{"compound": "tetragonal AgLiF2", "space_group": "P4/mmm, #123", "method": "r2SCAN+rVV10", "remark": "doubtful: it includes the strain energy of another functional's geometry", "mixing enthalpy with respect to Pm-3m AgF and Pm-3m LiF [meV per atom]": 160.2}